compound & space group & theory & resistivity ρ at 300 K [μΩ-cm] \\
\hline
trigonal Al$_{2}$W$_{3}$TiC$_{2}$ & P3m1 & PBEsol & 29 \\